{"formula": "a bilayer of GaSe-type Ga2SSe (S-Ga-Ga-Se from the bottom) on HfS2 in AbC AbbA stacking", "case": "sites lettered from the bottom, anions in capitals, strained to a common lattice", "xc": "optB86b-vdW", "remark": "not checked against measurements", "VBM energy with the top-side vacuum level set to zero [eV]": -5.975, "energy of the conduction band bottom with the top-side vacuum level set to zero [eV]": -5.021}
{"formula": "a bilayer of H-WSTe (S-W-Te from the bottom) in AbA BaB stacking", "case": "sites lettered from the bottom, anions in capitals", "xc": "r2SCAN+rVV10", "remark": "not checked against measurements; rough, as the gap is nearly or fully closed", "VBM at Γ relative to the vacuum level above [eV]": -3.159, "projected weight of the highest-energy valence band state on layer 1 from the bottom [%]": 98, "projected weight of the highest-energy valence band state on layer 2 from the bottom [%]": 2, "vacuum-aligned CBM at K (top-side vacuum reference) [eV]": -3.116, "proportion of the conduction-band-edge state localised in layer 1 from the bottom [%]": 0.00, "proportion of the conduction-band-edge state localised in layer 2 from the bottom [%]": 100}
{"formula": "vertically stacked bilayer of SnSSe over ZrS2 (SnSSe ordered S-Sn-Se from below) in AbC BcA stacking", "case": "stacking written from the bottom layer up, anion sites capitalized, lattice mismatch fully accommodated by strain", "xc": "r2SCAN+rVV10", "remark": "not checked against measurements", "VBM at Γ relative to the vacuum level above [eV]": -6.274, "projected weight of the highest-energy valence band state on layer 1 from the bottom [%]": 0.00, "projected weight of the highest-energy valence band state on layer 2 from the bottom [%]": 100, "conduction band minimum at M relative to the top vacuum level [eV]": -5.131, "proportion of the conduction-band-edge state localised in layer 1 from the bottom [%]": 41, "proportion of the conduction-band-edge state localised in layer 2 from the bottom [%]": 59}
{"formula": "an antiparallel bilayer of MgBr2 on HfSe2 in AbC BaC stacking", "case": "sites lettered from the bottom, anions in capitals, strained to a common lattice", "xc": "optB86b-vdW", "remark": "not checked against measurements", "VBM energy with the top-side vacuum level set to zero [eV]": -5.625, "energy of the conduction band bottom with the top-side vacuum level set to zero [eV]": -5.025}
{"formula": "AbC AbC parallel bilayer of CdI2-structured ZnCl2", "case": "anion positions in capital letters, lowest atomic plane first", "xc": "rev-vdW-DF2", "remark": "not checked against measurements", "VBM energy with the top-side vacuum level set to zero [eV]": -7.944, "energy of the conduction band bottom with the top-side vacuum level set to zero [eV]": -3.682}
{"formula": "ZrSSe stacked AbC AcB on a HfSe2 layer, its Se side down and S side up (Se-Zr-S)", "case": "stacking written from the bottom layer up, anion sites capitalized, lattice mismatch fully accommodated by strain", "xc": "HSE06 on r2SCAN+rVV10 geometries", "remark": "not checked against measurements", "VBM at Γ relative to the vacuum level above [eV]": -5.980, "projected weight of the highest-energy valence band state on layer 1 from the bottom [%]": 99, "projected weight of the highest-energy valence band state on layer 2 from the bottom [%]": 1, "conduction band minimum at M relative to the top vacuum level [eV]": -4.947, "proportion of the conduction-band-edge state localised in layer 1 from the bottom [%]": 2, "proportion of the conduction-band-edge state localised in layer 2 from the bottom [%]": 98}
{"formula": "parallel bilayer of H-WTe2 on HfS2 in AbC BcB stacking", "case": "stacking written from the bottom layer up, anion sites capitalized, lattice mismatch fully accommodated by strain", "xc": "optB86b-vdW", "remark": "not checked against measurements; rough, as the gap is nearly or fully closed", "VBM energy with the top-side vacuum level set to zero [eV]": -4.913, "energy of the conduction band bottom with the top-side vacuum level set to zero [eV]": -4.927}
{"formula": "AbA BcB-stacked Janus bilayer MoSSe (Se-Mo-S/S-Mo-Se)", "case": "compressive normal stress of 1 GPa across the layers, letters run bottom to top, capital letters denote anions", "xc": "HSE06 on r2SCAN+rVV10 geometries", "remark": "not checked against measurements", "VBM at Γ relative to the vacuum level above [eV]": -5.024, "projected weight of the highest-energy valence band state on layer 1 from the bottom [%]": 47, "projected weight of the highest-energy valence band state on layer 2 from the bottom [%]": 53, "vacuum-aligned CBM at K (top-side vacuum reference) [eV]": -3.722, "proportion of the conduction-band-edge state localised in layer 1 from the bottom [%]": 100, "proportion of the conduction-band-edge state localised in layer 2 from the bottom [%]": 0.00}